First-principles data

Compound  Symmetry  System  Functional  Remark  Result
low-density a-InGaZnO$_4$ (ρ = 4.75 g/cm³)  -  In atom (bonded to 6 O; 2.02 Å from the defect) at an O vacancy (charge +2; the missing O was bonded to 1 In and 3 Zn; nearest metals In at 2.0 Å, Zn at 2.0 Å, Zn at 2.3 Å, Zn at 3.1 Å and Zn at 3.2 Å)  LAK on r²SCAN geometries  such values missed their lab check, which had only other elements; a learned potential made the glass  quadrupole coupling constant C_Q of ¹¹⁵In 208 MHz
SrAu$_3$In$_3$  Pmmn  r2SCAN structure, axes a < b < c  HSE06 + Boltzmann transport with a constant mean free path  not checked against measurements  Δρ$_⊥$/ρ$_0$ (orbital, averaged over three axes, Bλ = 100 T·nm) 4.3 %; Δρ$_⊥$/ρ$_0$ (orbital, averaged over three axes, Bλ = 1000 T·nm) 77 %; orbital contribution to the longitudinal magnetoresistance at Bλ = 100 T nm, averaged over x, y and z 2.8 %; orbital contribution to the longitudinal magnetoresistance at Bλ = 1000 T nm, averaged over x, y and z 31 %
gas-phase reaction HCl + SiH3OSiOSiH3 → SiHCl(OSiH3)2  -  second reactant: a molecular model of a twofold Si, which is a silylene; surface modeled: silica  transition-state theory with Eckart tunneling on PBE0-D3(BJ)//ωB97X-D3(BJ)  not checked against measurements  decadic logarithm of the reaction rate constant in cm³ per molecule per second at 100 °C in the high-pressure limit -17.0; decadic logarithm of the reaction rate constant in cm³ per molecule per second at 200 °C in the high-pressure limit -16.2; decadic logarithm of the reaction rate constant in cm³ per molecule per second at 300 °C in the high-pressure limit -15.6; decadic logarithm of the reaction rate constant in cm³ per molecule per second at 400 °C in the high-pressure limit -15.2
amorphous In-Zn oxide (In:Zn = 1:3)  -  O atom (bonded to 4 In; 3.63 Å from the defect) at interstitial H (charge +1; as a hydroxyl; nearest metals Zn at 2.4 Å, Zn at 2.5 Å, Zn at 2.6 Å, In at 2.7 Å and Zn at 2.8 Å)  DFT-r2SCAN  such values missed their lab check; a learned potential made the glass; includes a lasting rearrangement of the glass  nuclear quadrupole coupling constant C_Q of ¹⁷O 3.49 MHz; quadrupolar asymmetry parameter η$_Q$ 0.58
clean Si(001)-2×1  -  reaction SiH3CH3(g) → SiH2CH3* + H* (dissociative adsorption; SiH2CH3 goes to the Ge atom and H to the Si atom) at the two atoms of one dimer (bare Si and bare Ge), 2.36 nm² cell  transition-state theory on r²SCAN+rVV10  this method missed its lab check on barriers  base-10 logarithm of the rate constant (s⁻¹) at 800 °C, with the adsorbed state as the initial state 10.5; base-10 logarithm of the rate constant (s⁻¹) at 1000 °C, with the adsorbed state as the initial state 10.8
Al/GaSe monolayer with one upper-face Se monovacancy (one Al atom, no substrate)  -  -  RPBE on r²SCAN+rVV10 geometries  not checked against measurements; may not be converged; a trap on the path costs more to leave; from below, a trap on the path costs more to leave  energy barrier for penetration through the sheet from above, measured from the landing site 1.19 eV; penetration barrier from below, relative to the landing site 1.19 eV
SiCl$_3$N(CH$_3$)$_2$* → N(CH$_3$)$_2$* + SiCl$_3$* step on Si-terminated RhSi(011), MnP prototype, with b < a < c  -  -  harmonic transition-state theory on r²SCAN+rVV10//rev-vdW-DF2  the same calculation in rev-vdW-DF2 missed its lab check on barriers; further bonds break past the saddle  base-10 logarithm of the forward reaction rate constant in s⁻¹ at 200 °C 6.9; base-10 logarithm of the forward reaction rate constant in s⁻¹ at 300 °C 7.8; base-10 logarithm of the forward reaction rate constant in s⁻¹ at 400 °C 8.5; log10 of the reverse rate constant in s⁻¹ at 300 °C, per site at unit coverages 0.0; log10 of the reaction probability per gas-surface collision at 300 °C -1.0
Al on Pt's site in a stack of monoclinic HfO2(010) between Pt(111) electrodes  -  in the electrode's outer plane at interface 1, at a site bonded to 1 O + 9 Pt, 9.4×10¹³ per cm²  LAK  one site in one model; run without spin  Q$_{Bader}$(Al) 2.30 e
famatinite-type Cu$_3$SbSe$_4$  -  r2SCAN structure  DFT-PBEsol  -  average Fermi velocity 3.79 ×10⁵ m/s
clean Si(001)-2×1  -  reaction SiH3Cl(g) → SiH2Cl* + H* (dissociative adsorption) at the two atoms of one dimer (bare Si and bare Si), 2.36 nm² cell  transition-state theory on rev-vdW-DF2//r²SCAN+rVV10  r2SCAN+rVV10 missed its lab check on barriers  base-10 logarithm of the rate constant (s⁻¹) at 800 °C, with the adsorbed state as the initial state 11.5; base-10 logarithm of the rate constant (s⁻¹) at 1000 °C, with the adsorbed state as the initial state 11.6
amorphous mixed oxide of indium, gallium and zinc in the atomic proportions 5:1:6  -  Zn atom (neighbours O at 1.87, 1.89 and 1.99 Å; nearest metal Zn at 2.66 Å; 2.62 Å from the defect) at an O vacancy (charge +2; the missing O was bonded to 2 In and 2 Zn; nearest metals In at 2.5 Å, Zn at 2.6 Å, Zn at 2.6 Å, Zn at 2.6 Å and In at 2.7 Å)  LAK on r²SCAN geometries  such values missed their lab check; a learned potential made the glass  ⁶⁷Zn quadrupolar coupling constant C_Q 48.4 MHz; quadrupolar asymmetry parameter η$_Q$ 0.57
Ru  P6$_3$/mmc  cleavage fracture on (10$\bar{1}$1) planes, cut between atomic planes 1.71 Å apart  RPBE on rescaled r²SCAN geometries  not checked against measurements  relaxed work of separation W$_{sep}$ in the 1×1 surface cell (both surfaces combined) 5.39 J m-2; unrelaxed work of separation (both surfaces combined) 5.60 J m-2; ideal cleavage strength (rigid separation, estimated at the opening where the r2SCAN stress peaks) 40.3 GPa
hexagonal InN  -  ruthenium in an interstitial position  DD-RSH-CAM  an unsure finite-size correction; a lower state may be missing; this method missed its lab check on levels  zero-phonon energy for hole capture at a centre of charge +2 0.41 eV; reorganization energy for hole capture by the q = +2 defect 0.56 eV; average phonon energy for hole capture in charge state +2 42 meV; classical nonradiative hole-trapping barrier (defect charge +2 before capture) 0.01 eV
SrTiO$_3$ in the perovskite structure with 1 vacant Ti site and 2 vacant O sites for every 8 formula units  -  lowest arrangement found, stress-free, space group P1, pseudocubic axes a ≤ b ≤ c, single domain at 0 K and fixed strain  DFT (LDA)  the same calculation in r2SCAN+rVV10 missed its lab check; the cell is polar, so this may be a frozen ferroelectric's response; omits the quantum motion that keeps real SrTiO3 non-polar  static relative permittivity ε$_r$ (lowest principal value) 69.6; intermediate principal static relative permittivity 100; largest principal zero-frequency dielectric constant 117
the aqueous reaction HF + In(OH)2(AsH2)(H2O) → AsH3 + InF(OH)2(H2O)  -  undissociated molecules at 1 mol/L in pure water, no explicit solvent  ωB97M-V/SMD//B3LYP-D4  checked against only a few measurements; the continuum hydrates HF too weakly  reaction free energy at 25 °C -2.2 kJ/mol; ΔE$_{rxn}$ (electronic) 9.4 kJ/mol
dissociative electron ionisation of isolated Ru(CO)$_4$(PF$_3$) (products: Ru(CO)$_4$, PF$_3$⁺, 2 e⁻)  -  -  ωB97M-V//ωB97X-D3(BJ)  not checked against measurements  E$_{th}$ (thermochemical, 0 K) 12.87 eV
amorphous SiO$_2$ with 4.1 OH/nm²  -  reaction [C2H3O2]* + Ti(NMe2)4 → NMe2* + [C2H3O2]Ti(NMe2)3 (Ti(NMe2)4 = tetrakis(dimethylamido)titanium) at a full inhibitor layer of acetic acid (bound by AcOH + OH* → C2H3O2* + H2O; 3.4 per nm²), 1.45 nm² cell  HSE06-D3(BJ)//r²SCAN+rVV10  not checked against measurements; one patch of a glass that a learned potential made; the separated products may be too high; the slab has a lower form  reaction energy between isolated reactants and isolated products -0.56 eV
Si–C bond cleavage by H$_3$PO$_4$ in the low-k organosilicate cluster model Si(OH)$_3$-CH$_3$ in aqueous solution  -  3 further explicit waters, etchant at 1 mol/L, dissociative path  PBE0-D3(BJ)/SMD//B3LYP-D4  this method missed its lab check  Gibbs free energy of the reactant complex relative to the separated reactants at 25 °C 10.2 kJ/mol; Gibbs energy of the first transition state relative to the separated reactants (Si-C breaks and 2 H transfers, 25 °C) 158.8 kJ/mol; Gibbs free energy of the intermediate (bond cleaved, nothing in its place) relative to the separated reactants at 25 °C 135.7 kJ/mol; free energy of the second transition state (Si-O bond formation with 4 hydrogen transfers) with respect to the isolated reactants at 25 °C 149.7 kJ/mol; product-complex free energy at 25 °C, referenced to the free reactants -70.0 kJ/mol
Ruddlesden-Popper Ca3Hf2O7  -  (001) film at -2% biaxial strain, space group Cmc21  r²SCAN+rVV10  not checked against measurements  O contribution to the valence band maximum 0.93; Hf contribution to the valence band maximum 0.05; normalised weight w_Hf at the conduction band edge 0.70; normalised weight w_Ca at the conduction band edge 0.22; normalised weight w_O at the conduction band edge 0.08
hydroxylated monoclinic HfO2(-111), with 2.3 terminal OH and 2.3 bridging OH per nm²  -  surface O atom (bonded to 2 Hf, and to Hf of the adsorbate; 0.6 Å below the adsorbate-free surface's top heavy atom; one of 2 alike) beside the adsorbed product of the step O-H* + (O)2Hf(C5H5)(NMe2)* → (O)3Hf(C5H5)* + HNMe2 (earlier: HfCp(NMe2)3 binds at O-H and loses NMe2 as HNMe2, then the grafted group loses NMe2 as HNMe2 to another O-H), coverage 0.76 per nm²  r²SCAN on r²SCAN+rVV10 geometries  the product may have lower forms  ground-state Bader charge of O -1.29 e; q$_{Bader}$(O) with the core hole (hole charge included) -0.78 e; max–min spread in initial-state O 1s chemical shifts among like atoms 0.20 eV
La replacing Hf in the Ti$_3$AlC(001)/m-HfO$_2$(001)/Ti$_3$AlC(001) MIM stack  -  2.8 Å from the electrode's outer plane at interface 1, at a site bonded to 6 O, 7.5×10¹³ per cm²  DFT-PBEsol  one site in one model; the oxide holds a little charge at the Fermi level; only its sign was checked against measurements  ΔSBH for electrons (positive = increase in effective work function) 0.12 eV
substitutional W at the Al site of the Σ5 (310)[001] symmetric tilt grain boundary in CsCl-type IrAl  -  one solute atom per 0.85 nm²  DFT-PBEsol  not checked against measurements  Rice-Wang strengthening energy per solute atom (positive = strengthening, negative = embrittling), solute left at its as-cleaved site 1.27 eV
the reaction AlH(CH3)2F* + RhF5* → Al(CH3)2F* + RhHF5* on Al/Rh-terminated RhAl(110)  -  -  RPBE//rev-vdW-DF2  this method puts whole depositions too far uphill; a pose with a barely broken bond is lower; the surface itself rearranges  reaction energy with each species adsorbed separately 1.59 eV
process AsOF$_2$(g) + e⁻ → AsF$_2$(g) + O⁺(g) + 2e⁻  -  -  B2GP-PLYP-D3(BJ)//ωB97X-D3(BJ)  not checked against measurements  E$_{th}$ (thermochemical, 0 K) 16.83 eV
vacancy of Sb in free-standing monolayer antimonene (buckled honeycomb)  -  -  DFT-HSE06  such values missed their lab check  E(0/-1) - E$_{VBM}$ 1.47 eV; E$_{CBM}$ - E(0/-1) 0.33 eV; (0/-1) charge transition level relative to the vacuum level -3.77 eV
MoO(OH)I$_2$(ads) → MoO$_2$I$_2$(ads) + H(ads) on the Mo(110) surface  -  -  r²SCAN+rVV10//rev-vdW-DF2  the same calculation in rev-vdW-DF2 missed its lab check  transition-state energy relative to the adsorbed reactant 0.60 eV
gas-phase dissociation Hf(NMe2)(OH)3⁺ → Hf(NMe2)(OH)2 + OH⁺  -  -  ωB97M-V//ωB97X-D3(BJ)  not checked against measurements  E$_{diss}$ at 0 K 11.22 eV
Co substituting for Cu at the (211) twin boundary in θ-CuAl2  -  1.36 solute atoms per nm²  PBEsol + Landauer transport  the same calculation in r2SCAN missed its lab check on pure metals' clean boundaries; may include another fault beside the boundary; may not be converged  solute-induced increase in specific grain boundary resistance 0.040 fΩ m²; area-normalized resistance 0.907 fΩ m²; average electron reflection coefficient 47.2 %; Landauer–Büttiker conductance per unit area 0.5206 ×10¹⁵ S/m²
bare TiN(100) versus amorphous SiO$_2$ with 4.1 OH per nm²  -  initial uptake of RuO4 after the inhibitor trimethoxy(phenyl)silane (100 Pa; a layer with a one-molecule gap in each cell wherever it stays), precursor at 10 Pa  transition-state theory on optB88-vdW//r²SCAN+rVV10 (no better than guessing on published processes)  r2SCAN+rVV10 missed its lab check on sticking probabilities; first steps on ideal surfaces, not a film's selectivity; one patch of a glass that a learned potential made; the limits are for a further step that takes 1 s or no time; the slab has a lower form; this approach missed its lab check on selectivity; uptake on TiN(100) may be too high  lower limit of the base-10 logarithm of the rate of uptake on TiN(100) relative to that on SiO$_2$ at 150 °C 10.1; log10 of the TiN(100)/SiO$_2$ uptake rate ratio, upper limit, at 150 °C 22.2
gaseous Zr2(C6H18N4Si)2(NMe2)4 in the saturated vapor over solid Zr2(C6H18N4Si)2(NMe2)4 (C6H18N4Si has SMILES CN(C)[Si]([N-2])(N(C)C)N(C)C)  -  molecular crystal, space group C2/c, 2 formula units per primitive cell  PBE0-D4//rev-vdW-DF2  the same calculation in rev-vdW-DF2 missed its lab check on differences between like compounds; melting and decomposition are ignored; this method overstates metal-organics' vapor pressures, on average over tenfold  mole fraction at T(P$_{vap}$ = 1 Torr) 1
HF-aided reaction of Si(NH$_2$)$_2$F-NHSiH$_3$ (SiN cluster model) with liquid water to break the Si-N bond  -  3 further explicit waters, etchant at 1 mol/L, associative path  ωB97M-V/SMD//B3LYP-D4  this method missed its lab check  ΔE$_{elec}$ of the reactant complex vs. separated reactants -50.6 kJ/mol; TS1 electronic energy relative to the free reactants (Si-O bond forms) -44.6 kJ/mol; electronic energy of the first intermediate (adduct) relative to the separated reactants -81.6 kJ/mol; second-step (3 H transfers) transition-state electronic energy relative to the reactants at infinite separation -50.6 kJ/mol; electronic energy of the second intermediate (adduct) relative to the isolated reactants -97.2 kJ/mol; electronic energy change from the separate reactants to transition state 3 (2 hydrogen transfers) -84.2 kJ/mol
β-Ga$_2$O$_3$  C2/m  pair made of nitrogen replacing oxygen and nitrogen replacing oxygen, charge +1, spin 1/2, on the O site with 3 Ga at a mean 1.87 Å and the O site with 3 Ga at a mean 1.87 Å, about C2h symmetry, nucleus: Ga with 6 O at 1.91 to 2.12 Å, 4.35 Å from the atom with the most spin, mean of 4 alike  r²SCAN on HSE06 geometries  this charge is never the stable one  nuclear quadrupole coupling constant (NQCC) of gallium-69 14.1 MHz; Voronoi atomic spin population ρ 0.000 electrons